At the PBEsol level, ZnZr<sub>2</sub>Sn (space group I4/mmm) shows a directionally averaged resistivity–mean free path product of 12.93 10⁻¹⁶ Ω m², a basal-plane ρλ of 10.54 10⁻¹⁶ Ω m², a ρλ along the c-axis of 23.73 10⁻¹⁶ Ω m², a Poisson's ratio (Voigt–Reuss–Hill average) of 0.301, a polycrystalline longitudinal sound velocity of 4.812 km s⁻¹ and an isotropic aggregate V<sub>S</sub> of 2.568 km s⁻¹.

At the PBEsol level, ZrTaNb (space group I4mm) shows a directionally averaged resistivity–mean free path product of 6.772 10⁻¹⁶ Ω m², a basal-plane ρλ of 5.902 10⁻¹⁶ Ω m², a ρλ along the c-axis of 9.605 10⁻¹⁶ Ω m², a Poisson's ratio (Voigt–Reuss–Hill average) of 0.358, a polycrystalline longitudinal sound velocity of 4.352 km s⁻¹ and an isotropic aggregate V<sub>S</sub> of 2.046 km s⁻¹.

At the PBEsol level, Ir<sub>2</sub>CuAl (space group P4mm) shows a directionally averaged resistivity–mean free path product of 8.928 10⁻¹⁶ Ω m², a basal-plane ρλ of 6.420 10⁻¹⁶ Ω m², a ρλ along the c-axis of 40.80 10⁻¹⁶ Ω m², a Poisson's ratio (Voigt–Reuss–Hill average) of 0.320, a polycrystalline longitudinal sound velocity of 5.028 km s⁻¹ and an isotropic aggregate V<sub>S</sub> of 2.586 km s⁻¹.

According to PBEsol, LaScSe2 (space group P4/mmm) has a directionally averaged resistivity–mean free path product of 11.16 10⁻¹⁶ Ω m², a basal-plane ρλ of 11.37 10⁻¹⁶ Ω m², a ρλ along the c-axis of 10.76 10⁻¹⁶ Ω m² and a Poisson's ratio (Voigt–Reuss–Hill average) of 0.330.

At the PBEsol level, MgRh<sub>2</sub>Si (space group P4/mmm) shows a directionally averaged resistivity–mean free path product of 13.72 10⁻¹⁶ Ω m², a basal-plane ρλ of 18.07 10⁻¹⁶ Ω m², a ρλ along the c-axis of 9.257 10⁻¹⁶ Ω m², a Poisson's ratio (Voigt–Reuss–Hill average) of 0.305, a polycrystalline longitudinal sound velocity of 5.670 km s⁻¹ and an isotropic aggregate V<sub>S</sub> of 3.002 km s⁻¹.

According to PBEsol, SrLa<sub>2</sub> (space group I4/mmm) has a directionally averaged resistivity–mean free path product of 19.38 10⁻¹⁶ Ω m², a basal-plane ρλ of 14.95 10⁻¹⁶ Ω m², a ρλ along the c-axis of 47.60 10⁻¹⁶ Ω m², a Poisson's ratio (Voigt–Reuss–Hill average) of 0.242, a polycrystalline longitudinal sound velocity of 2.719 km s⁻¹ and an isotropic aggregate V<sub>S</sub> of 1.586 km s⁻¹.

At the PBEsol level, ZrTaRu2 (space group P4/mmm) shows a directionally averaged resistivity–mean free path product of 9.105 10⁻¹⁶ Ω m², a basal-plane ρλ of 11.47 10⁻¹⁶ Ω m², a ρλ along the c-axis of 6.449 10⁻¹⁶ Ω m², a Poisson's ratio (Voigt–Reuss–Hill average) of 0.363, a polycrystalline longitudinal sound velocity of 5.098 km s⁻¹ and an isotropic aggregate V<sub>S</sub> of 2.367 km s⁻¹.

At the PBEsol level, V<sub>2</sub>GaC (space group R3m) shows a directionally averaged resistivity–mean free path product of 12.72 10⁻¹⁶ Ω m², a basal-plane ρλ of 9.527 10⁻¹⁶ Ω m², a ρλ along the c-axis of 38.53 10⁻¹⁶ Ω m², a Poisson's ratio (Voigt–Reuss–Hill average) of 0.210, a polycrystalline longitudinal sound velocity of 7.510 km s⁻¹ and an isotropic aggregate V<sub>S</sub> of 4.551 km s⁻¹.